According to r2SCAN+SOC, a substitutional As impurity at the Te site in VAg₃Te₄ (P4̄3m) (1 in 16) (remark: doubtful: it includes the strain energy of another functional's geometry) has a substitution energy of 0.8 eV.
At the r2SCAN level, the (001) surface of hafnium(IV) nitride (Hf₃N₄) (C2/m) (16.2 Å film) shows an electron affinity of 4.0 eV.
According to HSEsol, the (110) surface of Bi₂MgBa₂ (Cmc2₁) (4.8 Å film) has a calculated smallest direct gap of 1.419 eV.
According to PBEsol+DMFT, TiNbZn6 (P4/mmm) has a largest lasting moment of a d shell in the paramagnet of 0.435 μB, a largest instantaneous moment of a d shell of 1.826 μB and a mass enhancement of the quasiparticles of 1.254.
At the vdW-DF2 level, a thin film exposing the (110) face of Ni₃Sr₂ (about 9 Å thick, with Ba for the outermost Sr) shows a calculated band gap of 0.0 eV.
According to LDA, the (101) surface of Mo₄BSi (P4/mcc) (3.7 Å film) has a work function of 4.5 eV.
According to rev-vdW-DF2, La3PtTe2 (I4/mmm) (remark: doubtful: it includes the strain energy of another functional's geometry) has a formation energy of -1.4 eV/atom.
At the LDA level, Al₂Cu₄Ti₃ (P3̄m1) (remark: doubtful: it includes the strain energy of another functional's geometry) shows a formation energy of -0.2 eV/atom.
According to HSE06, tetramanganese nitride (Mn₄N) (Pm3̄m) (remark: doubtful) has a largest spin moment on one atom of 4.218 μB. In experiments on Mn4N (Pm-3m), the ordered moment is 3.53 μB (antiperovskite, powder, for Mn, 300 K, corner site Mn(I), neutron diffraction).
At the PBEsol+D3(BJ) level, the (110) surface of LiHTe (Pmc2₁) (3.7 Å film) shows a calculated band gap of 3.2 eV.
According to HSE12s+SOC, the (001) surface of niobium (Nb) (Cccm) (21.6 Å film) has a work function of 4.6 eV. Measurements on Nb (bcc, Im-3m) find a work function of 4.02 eV (single crystal, (001) face).
According to TM, NiCu₃Zn₂Se₈ (Imm2) has a density of states within about 0.4 eV of the Fermi level of 0.753 states/eV per atom.
At the r2SCAN level, a neutral Ta vacancy defect (site 1 of 2) in Ta₃ZrC₄ (Pmmm) (32-atom cell, from the pure elements) (remark: doubtful) shows a formation energy of 4.5 eV.
At the BEEF-vdW level, ordered In₀.₅Ga₀.₅P (Cmmm) shows a volume of 25 Å³/atom.
According to HISS+SOC, the (100) surface of NbTa₂ (I4/mmm) (11.5 Å film) has a density of states within about 0.2 eV of the Fermi level of 0.717 states/eV per atom.
According to SG4, Sn₃Y₃Ge (Cmcm) has a formation energy of -0.8 eV/atom.
According to r2SCAN, Ga₂Sr₃As₄ (C2/c) has a calculated widest gap near the Fermi level of 1.096 eV and a calculated gap between filled and empty levels of 1.096 eV.
According to PBEsol, a neutral Au vacancy defect in InAu₄ (C2/m) (30-atom cell, Au-rich) has a formation energy of 0.4 eV.
At the LDA level, a neutral Ag vacancy defect (next to 6 Ag and 6 Cu) in AlCu₅Ag₆ (Amm2) (36-atom cell) shows a density of states within about 0.4 eV of the Fermi level of 0.316 states/eV per atom.
At the r2SCAN level, the (101̄0) surface of D019 trinickel aluminide (8.7 Å film) (remark: doubtful) shows a work function of 4.6 eV.
According to r2SCAN, a substitutional Si impurity at the As site in ZrBaAs₂O₈ (P3̄) (1 in 6) has a net spin moment of the cell of 1 μB and a largest spin moment on one atom of 0.442 μB.
According to r2SCAN, a neutral Au-on-Ag antisite in Au5Ag4Zn4 (P-1) (26-atom cell, from the pure elements) has a formation energy of -0.2 eV.
According to r2SCAN, GaNiGd (P6̄2m) (remark: doubtful: it includes the strain energy of another functional's geometry) has a formation energy of -0.6 eV/atom.
According to HSE06, a (100) film of CuFeSb (about 8 Å thick) (remark: doubtful) has a work function of 4.5 eV.
At the LDA level, the (111) surface of vacancy-ordered double perovskite rubidium hafnium chloride (Fm3̄m) (17.5 Å film) shows a calculated smallest direct gap of 4.013 eV.
According to HISS, the (001) surface of SnAg₄Se₅ (I4/m) (5.5 Å film) has a density of states within about 0.2 eV of the Fermi level of 0.276 states/eV per atom.
According to r2SCAN, a substitutional Cu impurity at the Ti site in tetragonal lead titanate (P4mm) (1 in 8) has a substitution energy of 10.0 eV.
At the r2SCAN level, a thin film exposing the (110) face of ZnCoMn₂ (about 8 Å thick, with Hg for the outermost Zn) shows a density of states within about 0.2 eV of the Fermi level of 0.627 states/eV per atom, a spin polarisation near the Fermi level of -34.49 % and a largest spin moment on one atom of 3.848 μB.
According to r2SCAN, a neutral As vacancy defect in Pd₂SrSiAs (I4mm) (25-atom cell, from the pure elements) has a formation energy of 2.1 eV.
According to HSE06, a substitutional W impurity at the In site in L12 InPt₃ (Pm3̄m) (1 in 8) has a density of states within about 0.4 eV of the Fermi level of 0.455 states/eV per atom.
At the vdW-DF3-opt1 level, the (110) surface of AuKRbAs (Ama2) (7.3 Å film) (remark: doubtful: it includes the strain energy of another functional's geometry) shows a surface energy of 0.5 J/m2.
According to HSE06, the (110) surface of AlCuCoRu (F4̄3m) (6.1 Å film) (remark: doubtful: the cell's symmetry or starting geometry may have kept it from a lower structure) has a work function of 4.6 eV.